Simulation summary

DFT (r2SCAN) run on Mn at the Ir(111)/β-Si₃N₄(0001) coincidence interface, one solute atom per 1.60 nm², with Si₃N₄ strained 3.2% and 3.2% to fit a 25:3 surface-cell match at 30° rotation (remark: not checked against measurements; an idealized interface, with no sites tried inside the Si3N4) finished: ΔE_seg (free surface) for a solute moving from a bulk Ir substitutional site onto the Ir fracture surface, negative if bound = -0.33 eV
harmonic transition-state theory on RPBE//rev-vdW-DF2 run on surface reaction HN(CH₃)₂_ads → N(CH₃)₂_ads + H_ads on NiAl(110), Al/Ni termination finished: log10 of the forward rate coefficient in s⁻¹ at 200 °C = 2.9, log10 of the forward rate coefficient in s⁻¹ at 300 °C = 4.7, log10 of the forward rate coefficient in s⁻¹ at 400 °C = 5.9, log10 of the backward rate constant in site⁻¹ s⁻¹ at 300 °C and unit coverages = 9.0, log10 of the reactive uptake coefficient per gas-surface collision at T = 300 °C = -9.6